1. BaSr3Mg4Ag4 in Amm2: DFT-LDA (remark: doubtful: it includes the strain energy of another functional's geometry) energy of mixing from BaMgAg and SrMgAg in the I4/mmm structure 1.075 meV/atom